Q: What does SevenNet-0 (machine-learned potential) give for Cd3Al2Se6 [R3, no. 146]?
A: The volume per atom is 28.6 Å³/atom.

Q: What does PBEsol give for B4P3Sb [P3m1, no. 156] (+0.5% axial strain in the [1-100] direction)?
A: The volume per atom is 13.1 Å³/atom.

Task: estimate the HSE06 result for WNi2 [Immm, no. 71] (+2% biaxial strain parallel to (001)).
Answer: volume per atom 12.3 Å³/atom

Q: What does HSE06+D3 give for In2S2Se [R-3m, no. 166]?
A: The volume per atom is 23.6 Å³/atom.

Task: estimate the SevenNet-0 (machine-learned potential) result for Mg2RuInGa2 [C2/m, no. 12].
Answer: volume per atom 18.8 Å³/atom

Task: estimate the SevenNet-l3i5 (machine-learned potential) result for Ti2WNi [P4/mmm, no. 123].
Answer: volume per atom 14.8 Å³/atom

Task: estimate the MACE-MPA-0 (machine-learned potential) result for Ba2AlTaO6 [P4/mmm].
Answer: volume per atom 13.4 Å³/atom

Q: What does rVV10 give for AsTe2 [P21, no. 4]?
A: The volume per atom is 31.4 Å³/atom.